crystal & space group & system & theory & remark & workfunction [eV] \\
\hline
NpAsS (100) surface & No. 129 & 3.8 Å thin film & PBEsol+D3(BJ) & - & 4.4 \\
Ba2In3Bi2 & C2/m & (100) surface, 5.8 Å film & HSE12s & doubtful: the k-mesh, or the interpolation on it, may be too coarse & 3.2 \\
Ti$_{2}$Pd$_{2}$Ag (100) surface & No. 127 & 7.4 Å thin film & PBEsol & - & 4.0 \\
Ti$_{2}$Mo$_{2}$Ru (110) surface & No. 139 & 6.5 Å thin film & HSE06 & - & 4.5 \\
Ta2NbW3Mo6 & Immm & (001) surface, 13.4 Å film & PBEsol & - & 4.6 \\
NpRu$_{2}$Si$_{2}$ (100) surface & No. 139 & 8.2 Å thin film & r²SCAN & - & 4.4 \\
HfTiN2 & Pmmn & (010) surface, 4.4 Å film & r²SCAN & - & 2.7 \\
Ba4Au3 & R-3m & (0001) surface, 9.1 Å film & r2SCAN+rVV10 & - & 2.3 \\
FePd$_{2}$Ni$_{6}$ (010) surface & No. 12 & 7.1 Å thin film & r²SCAN & - & 4.8 \\
Mg$_{2}$Pd$_{4}$Sn$_{3}$ & - & (001)-oriented film, ~9 Å thick ({0001} of the parent hexagonal lattice), outermost Sn replaced by Si & r²SCAN & doubtful & 5.0 \\
YbAl$_{2}$Ge$_{2}$ & - & (0001)-oriented film, t ≈ 14 Å, outermost Al atoms replaced with In & PBEsol & doubtful & 3.9 \\
FeNi$_{5}$Ga$_{2}$ (100) surface & No. 139 & 3.7 Å thin film & PBEsol & - & 4.6 \\
Ti3S & Cmcm & (010) surface, 9.2 Å film & LDA & - & 4.2 \\
AgCuNiSn (100) surface & No. 40 & 8.7 Å thin film & PBEsol & - & 4.7 \\
Ta2WMn & - & (100) film, about 9 Å thick ({110} on the underlying cubic axes), with Re for the outermost Mn & v2-sregTM & - & 4.9 \\
Ti6C2N & P42/mnm & (100) surface, 9.9 Å film & LDA & - & 2.7 \\
Ti3PN & Cmcm & (110) surface, 6.0 Å film & HSE06 & - & 3.5 \\
HfZrCoSi2 & C2/m & (010) surface, 3.8 Å film & r2SCAN+rVV10 & - & 4.4 \\
NiIn$_{6}$Bi$_{2}$ (10-10) surface & No. 189 & 13.8 Å thin film & LDA & - & 4.3 \\
TiMnPtAl (110) surface & No. 216 & 8.5 Å thin film & LDA & - & 4.6 \\
ScHf$_{4}$Rh$_{5}$ (101) surface & No. 123 & 12.6 Å thin film & PBEsol & - & 3.9 \\
Mn$_{3}$Co$_{4}$Ga (100) surface & No. 139 & 4.0 Å thin film & HSE06 & - & 4.1 \\
MnCr$_{2}$TaO$_{8}$ (010) surface & No. 65 & 9.6 Å thin film & r2SCAN+rVV10 & not the ground state & 6.5 \\
Rh$_{2}$Pt (101) surface & No. 139 & 10.5 Å thin film & PBEsol+SOC & - & 4.9 \\
Ba$_{4}$Rh$_{2}$AuZn (11-20) surface & No. 187 & 4.5 Å thin film & LDA & - & 1.8 \\
In8Al & I4/mmm & (100) surface, 5.1 Å film & r²SCAN & - & 4.2 \\
YbZnPb & - & (10-10) film, about 8 Å thick & HSE12 & - & 4.2 \\
Y$_{2}$GeAs (001) surface & No. 63 & 7.9 Å thin film & PBEsol & - & 3.4 \\
NbPdGa & I4mm & (110) surface, 12.3 Å film & optB86b-vdW & - & 4.4 \\
NbRhAu (110) surface & No. 107 & 4.7 Å thin film & HSE06 & - & 4.7 \\
HfZr$_{2}$TiN$_{4}$ (11-20) surface & No. 187 & 7.7 Å thin film & PBEsol & - & 3.8 \\
Y5SiSe4 & I4/m & (100) surface, 13.6 Å film & LDA & - & 2.7 \\